formula; symmetry; system; method; computed band-gap energy [eV]
triclinic C9H3BCl4F2N2; P-1; at 1.5 GPa; rVV10; 1.41